Computed values

Ru2O6S in P21, #4; r2SCAN+rVV10; density 5.20 g/cm³; energy above competing phases 129 meV/atom; cohesive energy 4.83 eV/atom; states at Fermi level 0.35 per eV per atom
VNbO5 in Pnma, #62; r2SCAN meta-GGA; density 3.22 g/cm³; energy above competing phases -35 meV/atom; cohesive energy 6.33 eV/atom
RuSr2O5 in C2/c, #15; r2SCAN meta-GGA; magnetic moment 0.0 μB per atom
Nb3S4 in C2/m, #12; r2SCAN+rVV10; density 5.43 g/cm³; energy above competing phases 39 meV/atom; cohesive energy 5.93 eV/atom; states at Fermi level 0.20 per eV per atom
Al4O5 in C2/c; r2SCAN meta-GGA; formation energy -2.9 eV per atom
Co2Fe2B in Pmmn, #59; r2SCAN meta-GGA; formation energy -0.2 eV per atom
HfZrCo4Si2 in P-6m2; r2SCAN meta-GGA; density 8.52 g/cm³; energy above competing phases 145 meV/atom; cohesive energy 5.53 eV/atom; states at Fermi level 0.60 per eV per atom
Rh4Ga2FeMnO12 in P-6m2, #187; r2SCAN+U; formation energy -1.5 eV per atom